First-principles data

Crystal, Space group, Case, Theory, Energy relative to the unstrained cell [meV/atom], "Mean in-plane stress, positive in tension [GPa]"
RuIr5, Cmmm, "(001) plane strained biaxially by +3%, remaining dimensions unchanged", SevenNet-l3i5 (machine-learned potential), 54.29, 18.50